Calculated properties

Formula	Space group	System	experiment	Functional	Remark	Result
TlInMo2O8	P-3m1, #164	-	-	rev-vdW-DF2+U	doubtful	directionally averaged hole effective mass (harmonic mean) 2.780 mₑ
Cs2TaOBrCl4	I4mm, #107	-	-	MACE-MPA-0 (machine-learned potential)	-	mean atomic volume 33.7 Å^3/atom
NaAg4Cl5	I4/mmm	+1.5% uniaxial strain along [001], other dimensions held	-	HISS+SOC	-	calculated electronic band gap 3.31 eV
RuPtO4	Cmmm, #65	-	-	WC	doubtful: it includes the strain energy of another functional's geometry	enthalpy of formation -0.82 eV/atom
Cs4HCl2Br	P2/m, #10	-	-	vdW-DF-cx	doubtful	m_e* 1.28 mₑ
CuInTe2	I-42d, #122	-	formation enthalpy -107.1 kJ/mol	DFT (LDA)	doubtful: it includes the strain energy of another functional's geometry	enthalpy of formation -0.21 eV/atom
Ru3PdAl4	Im-3m, #229	-	-	WC	doubtful: it includes the strain energy of another functional's geometry	mixing energy relative to PdAl and RuAl in the Pm-3m structure -53.11 meV per atom
MgPt2Ga	P4/mmm	-	-	DFT-PBEsol	-	length of lattice vector a 4.040 Å; cell parameter along the c axis 3.623 Å; density 13.60 g/cc; mean nearest-neighbour distance 2.713 Å
CsYIn2I4Br2	P1, #1	-	-	DFT-PBEsol	-	m_e* 1.66 mₑ
RhZn2Al6	P-62m, #189	-	-	DFT-PBEsol	doubtful	density of electronic states g(E) within roughly 0.2 eV on either side of the Fermi level 0.365 states/eV per atom
ScIn2AlN4	R-3m, #166	-	-	MGGAC	-	calculated electronic band gap 2.52 eV
TiTaNbC3	P-3m1, #164	-	-	DFT-HSE06	-	enthalpy of formation -0.85 eV/atom